Simulation summary

Q: What does r2SCAN with hybrid band edges give for an amorphous Al0.5Sm0.5O1.09N0.27/Si gate stack (remark: a learned potential made the glass; this method failed its lab check; 4f levels left out)?
A: The conduction band discontinuity (insulator relative to the semiconductor) is 1.303 eV and the valence band discontinuity (hole barrier) is 2.246 eV.

Q: What does r2SCAN+rVV10 give for pyrite-type PdAs2 (110)/tetragonal AgAlS2 (101)?
A: The shortest nearest-neighbor distance across the interface is 2.47 Å and the dipole potential step across the interface is -0.28 eV.

Q: What does r2SCAN give for the VPt2/InP (100) interface?
A: The interfacial energy γ is 0.69 J m⁻².

Task: estimate the r2SCAN with hybrid band edges result for amorphous Ta0.9Sr0.1O2.35 on GaN (remark: a learned potential made the glass; this method failed a lab check: barrier for electrons).
Answer: conduction band discontinuity (insulator relative to the semiconductor) 1.43 eV

Q: What does r2SCAN+rVV10 give for orthorhombic BiInO3 (110)/cation-ordered rock-salt Li3NbO4 (100)?
A: The ideal work of separation is 0.56 J m⁻², the shortest nearest-neighbor distance across the interface is 1.93 Å and the dipole potential step across the interface is -0.10 eV.

Task: estimate the r2SCAN+rVV10 with HSE06 band edges result for cubic InAs (110)/cubic CdS (110) (remark: this method missed its lab check).
Answer: conduction-band edge of the film above that of the substrate -0.43 eV

Task: estimate the r2SCAN with HSE06's opening result for a-SiO2/largely crystalline HfO2 with a layer of (Nb,Y)Ox, Nb:Y = 75:25 (remark: a learned potential made the glass).
Answer: calculated Eg(slab) 4.328 eV

Task: estimate the r2SCAN+rVV10 result for cubic SnTe (100)/rhombohedral LiCoO2 (10-14).
Answer: ideal work of separation 0.66 J m⁻², shortest nearest-neighbor distance across the interface 2.23 Å and dipole potential step across the interface 0.21 eV

Task: estimate the r2SCAN+rVV10 result for a bilayer with Sb2Te3 on top of MoxW1−xSe2 (x = 0.5).
Answer: interlayer binding energy 15.89 meV/Å², van der Waals gap 3.616 Å and interlayer dipole step 0.011 eV

Q: What does r2SCAN+rVV10 with HSE06 band edges give for 1L SnSe2 contacted by NbS2 (remark: this method failed a lab check: a barrier's change between two contacts, against spectra)?
A: The n-type SBH is 0.992 eV and the p-type SBH is 0.443 eV.

Task: estimate the r2SCAN result for the PtSi/Si (100) interface, with segregated Li.
Answer: interfacial energy γ 0.49 J m⁻²

Task: estimate the r2SCAN result for the Mo(Mn) alloy at 800 K.
Answer: free energy of grain boundary segregation -0.360 eV, segregation energy at the most favourable site -0.628 eV and misfit volume ΔV -1.767 Å^3

Task: estimate the r2SCAN+rVV10 result for Cu(111) on PbF2(111) (fluorite structure) (remark: this method failed a lab check: a work of adhesion's change between two substrates).
Answer: ideal work of separation 0.65 J m⁻², W_adh (upper limit 2 × metal surface energy) 0.65 J m⁻² and angle of contact 130 deg

Task: estimate the r2SCAN+rVV10 result for Sc (0001) on Pd-terminated PdCoO2 (0001) (remark: this method failed its lab check).
Answer: ideal work of separation 5.83 J m⁻², W_adh (upper limit 2 × metal surface energy) 3.00 J m⁻² and angle of contact 0 deg

Q: What does r2SCAN give for the Sc5Si3/Si (111) interface, with segregated Au?
A: The interfacial energy γ is 0.51 J m⁻².

Task: estimate the r2SCAN result for the LaGa2/O-terminated diamond (110) interface.
Answer: interfacial energy γ -1.30 J m⁻²

Task: estimate the r2SCAN+rVV10 result for hexagonal PdTe (0001)/triclinic CaGe2O5 (10-1).
Answer: shortest nearest-neighbor distance across the interface 2.12 Å and dipole potential step across the interface -1.87 eV

Task: estimate the r2SCAN+rVV10 result for La (111) on Ti-terminated Ti5Si3 (0001).
Answer: ideal work of separation 2.46 J m⁻², W_adh (upper limit 2 × metal surface energy) 1.70 J m⁻², angle of contact 0 deg and interlayer distance at the interface 1.88 Å

Task: estimate the HSE06 with spin–orbit coupling result for Ge/ZnSe1−xTex (x = 0.3125), (110) orientation, at the in-plane lattice constant of Ge (remark: this method failed a lab check: barrier for electrons).
Answer: conduction-band edge of the second layer above that of the first layer 0.235 eV

Q: What does r2SCAN+rVV10 give for P-3m1 MgBe2N2(0001) on C2/m MnPS3(001)?
A: The ideal work of separation is 0.34 J m⁻², the shortest nearest-neighbor distance across the interface is 2.95 Å and the dipole potential step across the interface is 0.12 eV.

Task: estimate the r2SCAN with HSE06 band edges result for the NbPt2/InGaAs2 (110) interface (remark: this method failed its lab check).
Answer: n-type SBH -0.10 eV and p-type SBH 0.62 eV

Q: What does r2SCAN give for the Ta2Si/AlGaN2 (10-10) interface?
A: The interfacial energy γ is 1.49 J m⁻².

Q: What does r2SCAN+rVV10 give for hexagonal YCu5 (11-21)/rhombohedral RbTbSe2 (10-14)?
A: The shortest nearest-neighbor distance across the interface is 2.47 Å and the dipole potential step across the interface is 1.24 eV.

Task: estimate the r2SCAN+rVV10 result for HfO2 (001) (Pbca)/fcc Ni (100) (remark: an idealized interface; this method failed its lab check).
Answer: clamped-ion inverse interface capacitance -0.7 m²/F and EOT increase with ions held fixed -0.2 Å

Q: What does r2SCAN give for interfacial W occupying the Ti site in the C54-TiSi2(010)/Si(001) contact (impurity sheet density 0.67×10¹⁴ cm⁻²) (remark: an idealized interface; this method failed its lab check)?
A: The ΔSBH for electrons (doped − undoped) is 0.02 eV.

Q: What does r2SCAN+rVV10 with HSE06 band edges give for a cubic TbHg (111) contact to α-B6O (10-11) (remark: this method failed a lab check: a barrier's change between two metals on one substrate; 4f levels left out)?
A: The n-type SBH is 0.68 eV and the p-type SBH is 2.12 eV.

Q: What does r2SCAN give for Ti2Pd on CdTe(001)?
A: The interfacial energy γ is 0.55 J m⁻².

Task: estimate the r2SCAN+rVV10 with HSE06 band edges result for rhombohedral BaNiF6 (11-20)/monoclinic NdCuS2 (001) (remark: 4f levels left out).
Answer: valence-band edge of the film above that of the substrate -3.17 eV and conduction-band edge of the film above that of the substrate -1.26 eV

Task: estimate the r2SCAN+rVV10 result for trigonal GeO2 (10-10)/1L MoS2 (remark: this method missed its lab check).
Answer: film electronic permittivity (out-of-plane) 2.99

Task: estimate the HSE06 with spin–orbit coupling result for Ge/Si1−xGex (x = 0.71875), (001) orientation, at the in-plane lattice constant of Si0.25Ge0.75.
Answer: conduction-band edge of the second layer above that of the first layer -0.067 eV, valence-band edge of the first layer above that of the second layer 0.280 eV, calculated bandgap of the first layer 0.704 eV and calculated bandgap of the second layer 0.917 eV

Task: estimate the r2SCAN+rVV10 result for L12 HfIr3 (110)/defect chalcopyrite ZnIn2Se4 (100) (remark: this method failed a lab check: work of separation).
Answer: ideal work of separation 2.41 J m⁻²

Q: What does r2SCAN+rVV10 give for F-43m BP(110) on P3121 BeF2(10-11)?
A: The ideal work of separation is 0.55 J m⁻², the shortest nearest-neighbor distance across the interface is 1.56 Å and the dipole potential step across the interface is -0.33 eV.